[MACE-MPA-0 (machine-learned potential)] indium gallium nitride (InGa4N5) [Imm2, no. 44], P at the N position (next to 2 Ga and 2 In), 1-in-15 replacement: substitution energy = 1.6 eV
[PET-MAD-S 1.6 (machine-learned potential)] intermetallic ScRuGa3 [Pm-3m, no. 221], Zn at the Ga position (14-fold site), 1-in-18 replacement: substitution energy = 0.1 eV
[hybrid DFT (HSE06)] indium gallium antimonide (In5GaSb6) [Pmm2, no. 25], Pb at the In position (site 1 of 3), 1-in-20 replacement (remark: doubtful: it includes the strain energy of another functional's geometry): substitution energy = 1.2 eV
[AM05] Sn3Te [P4/mmm], Pb substituting for Sn (next to 4 Sn and 2 Te), 1 in 24 (remark: doubtful: it includes the strain energy of another functional's geometry): substitution energy = 0.1 eV
[DFT (r2SCAN)] Ir4CuAl5 [P4/mmm], Fe substituting for Cu, 1 in 4 (remark: doubtful): substitution energy = -0.2 eV
[N12] intermetallic Au3Ag2Sn2 [C2/m, no. 12], In at the Ag position, 1-in-8 replacement (remark: doubtful: it includes the strain energy of another functional's geometry): substitution energy = 0.3 eV
[DFT (r2SCAN)] YAu8Al2 [C2/m], Zr substituting for Y, 1 in 4: substitution energy = 1.5 eV
[OFR2] Hf3S5Te [P3m1], Sb substituting for Te, 1 in 4 (remark: doubtful: it includes the strain energy of another functional's geometry): substitution energy = 1.2 eV